PBE predicts that the (100) surface of HfO2 (space group Pca21) (10.5 Å film) has an ionization energy of 7.0 eV.

PBE gives PtS₂(001) (space group Pa3̄) (t_film = 8.7 Å) (remark: doubtful: the cells may differ in a second way, such as a distortion that only some of them made, so their differences needn't come from the stated change) an ionization energy of 5.3 eV.

PBE predicts that wolframite-type MnWO₄(001) (t_film = 10.0 Å) has an ionization energy of 5.2 eV.

PBE+D3(BJ) predicts that an atomically thin sheet of Bi₂InSbTe₆ (space group Pm) (layer number N = 1) (remark: doubtful) has an ionization energy of 5.3 eV.

PBE gives w-BN(101̄0) (space group P6₃mc) (t_film = 19.9 Å) an ionization energy of 6.4 eV.

LDA gives a (101̄0) slab of GaAs (t ≈ 10 Å, outermost As atoms replaced with P) an ionization energy of 5.4 eV.

PBE predicts that Li₂NbBiO₆(112̄0) (space group R3̄) (t_film = 10.5 Å) has an ionization energy of 7.1 eV.

PBEsol gives ZnSnCTe(112̄0) (space group R3m) (t_film = 3.8 Å) an ionization energy of 5.1 eV.

LDA gives β-Si₃N₄(0001) (space group P6₃/m) (t_film = 5.8 Å) an ionization energy of 6.6 eV.

PBE+D3(BJ) gives ordered Mg₀.₂₅Zn₀.₇₅O(112̄0) (space group P3m1) (t_film = 4.9 Å) an ionization energy of 5.5 eV.

r²SCAN predicts that ScP(112̄0) (space group P6₃/mmc) (t_film = 7.4 Å) has an ionization energy of 4.2 eV.

PBE gives the (100) surface of SrPbZrTiO6 (space group I-4) (8.6 Å film) an ionization energy of 5.8 eV.

PBE0 predicts that an atomically thin sheet of NbMoReS₆ (space group Cm) (number of layers: 3) (remark: doubtful) has an ionization energy of 6.0 eV.

HSE06 predicts that an atomically thin sheet of ordered In₀.₇₅Ga₀.₂₅Te₀.₅Se₀.₅ (space group Cm) (layer number N = 1) (remark: doubtful) has an ionization energy of 6.0 eV.

PBEsol gives an atomically thin sheet of In₃AlGa₂S₃Se₃ (remark: doubtful) an ionization energy of 5.8 eV.

revPBE predicts that ordered GaP₀.₄As₀.₆(010) (space group Cm) (t_film = 7.9 Å) has an ionization energy of 5.0 eV.

WC gives the (010) surface of CdSbS2Br (space group C2/m) (3.9 Å film) an ionization energy of 6.2 eV.

revPBE predicts that SnSi₂(100) (space group C2/m) (6.2 Å layer with hydrogen surface passivation) has an ionization energy of 4.8 eV.

HSE06@PBE predicts that zinc-blende SiC(110) (6.2 Å layer with hydrogen surface passivation) has an ionization energy of 5.8 eV.

HSE06@PBE predicts that an atomically thin sheet of Ga₆TeSe₅ (space group Cm) (layer number N = 1) (remark: doubtful) has an ionization energy of 6.0 eV.

r²SCAN+D4 gives ordered Mg₀.₇₅Zn₀.₂₅O(110) (space group P4/mmm) (t_film = 4.2 Å) an ionization energy of 5.0 eV.

PBEsol+D3(BJ) gives the (11-20) surface of InGaS3 (space group R3c) (9.5 Å film) an ionization energy of 6.3 eV.

rev-vdW-DF2 gives an atomically thin sheet of SnBiSbTe₄ (space group R3m) (layer number N = 1) an ionization energy of 5.2 eV.

PBE predicts that SnSi₂Ge₃(112̄0) (space group P3m1) (8.1 Å layer with hydrogen surface passivation) has an ionization energy of 4.6 eV.

HSEsol gives a sheet of tetradymite-type Bi2Te2Se (space group R-3m) (2 layers) an ionization energy of 5.6 eV.

vdW-DF-cx predicts that a (101̄1) slab of CaZn₂Sb₂ (t ≈ 14 Å, outermost Zn atoms replaced with Mg) has an ionization energy of 3.3 eV.

rSCAN predicts that the (100) surface of LiAgF2 (space group Pmn21) (6.3 Å film) has an ionization energy of 6.6 eV.

PBE0@PBE predicts that ordered CdS₀.₇₅Se₀.₂₅(010) (space group Cm) (t_film = 6.4 Å) has an ionization energy of 7.0 eV.

PBE+D3(BJ) gives a (112̄0) slab of ordered Ga₀.₅Al₀.₅P₀.₅Sb₀.₅ (film thickness ~8 Å, plane indexed on the ordered lattice, Bi replacing the outermost Sb atoms) an ionization energy of 4.8 eV.

PBE predicts that the (100) surface of Mg3F2Br4 (space group I4/mmm) (3.9 Å film) has an ionization energy of 6.8 eV.

PBEsol gives the (11-20) surface of In2PAs (space group R3m) (10.6 Å film) an ionization energy of 5.0 eV.

LDA predicts that phenacite-type Ge₃N₄(0001) (t_film = 6.2 Å) has an ionization energy of 6.5 eV.